Simulation summary

formula  case  functional  remark  Bader charge of C (ground state) [e]  Bader charge of C (with the core hole, counting its charge) [e]  adsorbate's gain of Bader electrons with the core hole (which overstates the charge transfer)  range of the initial-state C 1s shifts over the like atoms (highest less lowest) [eV]
(101) surface of α-cristobalite SiO2 with a single-silanol density of 4.9 nm⁻²  C atom (in a molecule with no bond to the surface; bonded to H, 2 C and Zr; one of 5 alike) of intact adsorbed ZrCp(NMe2)3, 0.61 nm⁻² coverage  r2SCAN on r2SCAN+rVV10 geometries  at best metastable, as a reacted form is lower  -0.28  -1.29  0.06  0.10
HfO2(-111) (monoclinic, hydroxylated, 2.3 terminal OH + 2.3 bridging OH + 2.3 H2O per nm²)  C atom (bonded to H and 2 C; one of 3 alike) of intact adsorbed pyridine, 0.76 nm⁻² coverage  r2SCAN on r2SCAN+rVV10 geometries  -  0.01  -1.24  0.13  0.36